First-principles data

Crystal & Space group & System & Method & Remark & Result \\
\hline
β-Si3N4 & P63/m & Ir on Si's site, charge +1 & DFT-r2SCAN & such values missed their lab check; the frozen core may make Si's shifts 10 to 20% too large & initial-state ΔBE(Si 2p) vs. defect-free crystal (single atom at r = 2.9 Å from defect center) 0.76 eV; ΔEB(Si 2p) relative to the perfect crystal (initial state, mean of 2 atoms 3.0 Å from the defect centre) 0.36 eV; initial-state Si 2p core-level binding energy shift relative to the pristine crystal, averaged over 2 atoms at 3.1 Å from the defect center (lower value of 2 inequivalent site types at that distance) 0.41 eV; initial-state Si 2p core-level binding energy shift relative to the pristine crystal for an atom 3.1 Å from the defect center (higher value of 2 inequivalent site types at that distance) 0.63 eV; ΔEB(Si 2p) relative to the perfect crystal (initial state, mean of 2 atoms 3.3 Å from the defect centre) 0.42 eV; ΔEB(Si 2p) relative to the perfect crystal (initial state, mean of 2 atoms 3.6 Å from the defect centre) 0.69 eV \\
silicon (Si) & - & pair made of interstitial Cl and a substitutional Se impurity (Cl_i–Se_Si), defect charge of +1 & DFT-r2SCAN & such values missed their lab check; one k-point can split like atoms by about 0.3 eV; the frozen core may make Si's shifts 10 to 20% too large & ΔEB(Si 2p) relative to the perfect crystal (initial state, mean of 2 atoms 2.5 Å from the defect centre) 0.96 eV; initial-state ΔBE(Si 2p) vs. defect-free crystal (single atom at r = 2.7 Å from defect center) 0.92 eV; initial-state ΔBE(Si 2p) vs. defect-free crystal (single atom at r = 3.3 Å from defect center) 0.59 eV; ΔEB(Si 2p) relative to the perfect crystal (initial state, mean of 2 atoms 3.7 Å from the defect centre) 0.43 eV; ΔEB(Si 2p) relative to the perfect crystal (initial state, mean of 2 atoms 3.8 Å from the defect centre) 0.43 eV; ΔEB(Si 2p) relative to the perfect crystal (initial state, mean of 2 atoms 3.9 Å from the defect centre) 0.23 eV \\
4H-SiC & P63mc & C on Si's site next to P on Si's site, 4H polytype, charge +1, on the Si site with 4 C at 1.88 to 1.89 Å & DFT-r2SCAN & such values missed their lab check; the frozen core may make Si's shifts 10 to 20% too large & ΔEB(Si 2p) relative to the perfect crystal (initial state, mean of 2 atoms 2.6 Å from the defect centre) 0.47 eV; ΔEB(Si 2p) relative to the perfect crystal (initial state, mean of 2 atoms 3.4 Å from the defect centre) 0.32 eV; ΔEB(Si 2p) relative to the perfect crystal (initial state, mean of 2 atoms 4.0 Å from the defect centre) 0.30 eV; initial-state ΔBE(Si 2p) vs. defect-free crystal (single atom at r = 4.5 Å from defect center) 0.31 eV; initial-state ΔBE(Si 2p) vs. defect-free crystal (single atom at r = 4.6 Å from defect center) 0.54 eV \\
alpha-quartz silica & P3221 & interstitial F (F_i), defect charge of -1 & DFT-r2SCAN & such values missed their lab check; the frozen core may make Si's shifts 10 to 20% too large & initial-state ΔBE(Si 2p) vs. defect-free crystal (single atom at r = 3.6 Å from defect center) -1.16 eV; initial-state ΔBE(Si 2p) vs. defect-free crystal (single atom at r = 4.7 Å from defect center) -1.20 eV \\